First-principles data

Q: What does r2SCAN give for the In₂GaN₃ (112̄0) surface in P3̄m1 (9.6 Å slab) (remark: doubtful: the cells may differ in a second way, such as a distortion that only some of them made, so their differences needn't come from the stated change)?
A: The specific surface energy is 1.5 J/m2.

Q: What does PBEsol give for Mn_In in InSb in P3m1 (1 in every 18 substituted) (remark: doubtful: the moment doesn't fit the electron count, so bands are partly filled on this k-mesh)?
A: The net μ_spin per cell is 4.426 μB and the highest spin magnetic moment among all atomic sites is 3.947 μB.